Computed values

B3LYP-D4/C-PCM with no outer waters predicts that the monoanion [AsO(C₂H₃O₂)(OH)]⁻ in water solution (trigonal pyramidal, singlet, ligand bound by 1 carboxyl O; ligand, in any protonation state: acetate) has a distance from the As center to the coordinated carboxyl oxygen of 2.034 Å, a bond distance between arsenic and the oxo oxygen of 1.682 Å and an As–OH bond length of 1.848 Å.